Calculated properties

Ca₂IrRhAg [Cm] was studied in r²SCAN+SOC, where its density of states within about 0.4 eV of the Fermi level equals 0.578 states/eV per atom and its energy of mixing from Ca2Rh2Ag and Ca2Ir2Ag in the Immm structure equals 14.25 meV/atom. Within r²SCAN+SOC, K₂AuBr₂Cl₂ [Cmmm] (remark: doubtful: a missing or small moment may come from starting with too little spin, or none) is found to have a density of states within about 0.4 eV of the Fermi level of 0.330 states/eV per atom. ScInGeAl [P1̄] was studied in HISS, where its density of states within about 0.4 eV of the Fermi level equals 0.309 states/eV per atom. Y3GeTe2 [C2/m] was studied in BLYP, where its density of states within about 0.4 eV of the Fermi level equals 0.367 states/eV per atom. Within HSE06+D3(BJ), Pt5S3Se5Te2 [P3m1] (at 2 GPa) is found to have a density of states within about 0.4 eV of the Fermi level of 0.199 states/eV per atom. Within optB86b-vdW, Cu3MoN4 [Pmn21] is found to have a density of states within about 0.4 eV of the Fermi level of 0.734 states/eV per atom. Ag₄Sn [I4/m] was studied in r²SCAN-L, where its density of states within about 0.4 eV of the Fermi level equals 0.280 states/eV per atom. Within AM05, MgCdSc8Zr2 [I4/mmm] (-0.8% biaxial strain in the (110) plane) is found to have a density of states within about 0.4 eV of the Fermi level of 1.444 states/eV per atom. Within r²SCAN, SrN [C2/m] is found to have a density of states within about 0.4 eV of the Fermi level of 0.450 states/eV per atom. Within r²SCAN+D3(BJ)-ATM, ZrAlB4 [Pmmm] (1 + 1 superlattice) is found to have a density of states within about 0.4 eV of the Fermi level of 0.147 states/eV per atom, a Drude plasma energy (mean over directions) of 5.490 eV and a resistivity times mean free path, ρλ (mean over directions) of 14.77 10⁻¹⁶ Ω m². Within r²SCAN+SOC, BaRh₂GeP [Fmm2] is found to have a density of states within about 0.4 eV of the Fermi level of 0.432 states/eV per atom. Within HSE12, Fe₃GaSi₂ [P6/mmm] is found to have a density of states within about 0.4 eV of the Fermi level of 0.246 states/eV per atom and a largest spin moment on one atom of 2.779 μB. Within HSE, TaCu₂ [Fmmm] is found to have a density of states within about 0.4 eV of the Fermi level of 0.589 states/eV per atom and a highest zone-centre vibration of the computed cell of 216.3 cm⁻¹. Within HSE, ScSi₂ [P2₁/m] is found to have a density of states within about 0.4 eV of the Fermi level of 0.319 states/eV per atom. Y₂Si₃Ge [C222₁] was studied in BEEF-vdW, where its density of states within about 0.4 eV of the Fermi level equals 0.384 states/eV per atom and its energy of mixing from YSi2 and YGe2 in the I41/amd structure equals 21.97 meV/atom. IrRuNi2Si2 [P4mm] was studied in PBEsol+SOC, where its density of states within about 0.4 eV of the Fermi level equals 0.968 states/eV per atom, its largest spin moment on one atom equals 0.223 μB and its largest orbital moment on one atom, in size equals 0.014 μB. Within mBEEF, Zr3TiSe2Te6 [P2/m] (+2% biaxial strain in the (001) plane, other dimensions held) is found to have a density of states within about 0.4 eV of the Fermi level of 0.288 states/eV per atom. Within optB88-vdW, HfTi₄VN₆ [P4/mmm] is found to have a density of states within about 0.4 eV of the Fermi level of 0.527 states/eV per atom. Within r²SCAN, BaCdCu₂Hg [F222] is found to have a density of states within about 0.4 eV of the Fermi level of 0.509 states/eV per atom and a highest zone-centre vibration of the computed cell of 169.8 cm⁻¹. CeY₃Ag₂ [P4/mmm] was studied in r²SCAN (remark: doubtful: the average over energy may be far from the value at the Fermi level itself, and can even change the other way), where its density of states within about 0.4 eV of the Fermi level equals 1.415 states/eV per atom. Within vdW-DF2, Nb₂PtCu [C2/m] is found to have a density of states within about 0.4 eV of the Fermi level of 0.842 states/eV per atom. Sr₂IrPtC₂ [Pmmm] was studied in HSE, where its density of states within about 0.4 eV of the Fermi level equals 0.292 states/eV per atom. Within LAK, Ir₅Ni [P4/mmm] is found to have a density of states within about 0.4 eV of the Fermi level of 0.947 states/eV per atom. Within LDA, Au₄In₂Sn₃BiSb₂ [I4̄2m] is found to have a density of states within about 0.4 eV of the Fermi level of 0.415 states/eV per atom.